DFT results

trigonal Al3Cu2Ir in P-3m1, no. 164 | PBEsol | ρ(300 K): 11.7 μΩ·cm
monoclinic Mo2SnS5Se in Cm, no. 8 | r2SCAN+rVV10 | maximum phonon frequency at Γ (simulation cell): 453.2 cm-1
rhombohedral Si5CGe4 in R3m, no. 160, -3% [0001] uniaxial strain, lateral dimensions fixed | OFR2 | electronic DOS in a window of about ±0.2 eV centered on the Fermi energy: 0.062 states/eV per atom
Cu2Si in P4/nmm | PBEsol | cell volume per atom: 12.5 A^3/atom
tetragonal GaCuPd2 in P4/mmm, no. 123 | PET-OMat-S (machine-learned potential) | VRH shear modulus G: 55.72 GPa | VRH Young's modulus: 148.5 GPa | single-crystal elastic constant C11: 212.3 GPa | single-crystal elastic constant C12: 109.9 GPa | single-crystal elastic constant C13: 127.3 GPa | single-crystal elastic constant C33: 180.3 GPa
Zr2TiTe2 in Cmcm | r2SCAN+D3(BJ)-ATM | electronic DOS in a window of about ±0.4 eV centered on the Fermi energy: 0.632 states/eV per atom | mixing energy relative to Zr3Te2 and Ti3Te2 in the I4/mmm structure: 39.69 meV/atom
hexagonal tungsten monohydride in P63/mmc, no. 194, -3% biaxial strain parallel to (0001) | HISS+SOC | theoretical bandgap energy: 0.00 eV
tetragonal Al5CuLa in P4/mmm, no. 123 | PBEsol | single-crystal elastic constant C33: 161.8 GPa | single-crystal elastic constant C44: 31.22 GPa | ν_VRH: 0.255 | longitudinal sound velocity vl (polycrystalline): 5.688 km/s | shear sound speed (polycrystalline): 3.261 km/s | elastic Debye temperature θD: 405.4 K
Rb2LiInBr2Cl4 in P-1 | r2SCAN | cell volume per atom: 29.1 A^3/atom
trigonal Al6As5Sb in P3m1, no. 156 | PET-OMat-S+D3(BJ) (machine-learned potential) | cell volume per atom: 23.8 A^3/atom
monoclinic vanadium pentafluoride in Cc, no. 9, pressure: 2 GPa | r2SCAN-L | theoretical bandgap energy: 3.41 eV
Cu2AlGaI8 in C2 | PBEsol | orientationally averaged effective hole mass (harmonic average): 0.916 m0 | VRH shear modulus G: 7.17 GPa | VRH Young's modulus: 17.08 GPa | maximum phonon frequency at Γ (simulation cell): 329.1 cm-1 | mixing energy relative to CuGaI4 and CuAlI4 in the I-4 structure: -0.016 meV/atom | ν_VRH: 0.190
Ca2La2Ru in P4/mmm | r2SCAN+rVV10 | cell volume per atom: 35.5 A^3/atom
hexagonal CuAuBa2P2 in P-6m2, no. 187 | HSE06 | bulk modulus B0: 62 GPa
ThSi2-type YSi2 in I41/amd, +3% uniaxial strain along [100], other dimensions held | HSE06 | theoretical bandgap energy: 0.00 eV [experiment: unstrained YSi2 (phase not stated): band gap 0 eV (metallic, no gap)]
MnIr2 in Cmmm, +2.4% uniaxial strain along [010] | r2SCAN+rVV10 | cell volume per atom: 13.9 A^3/atom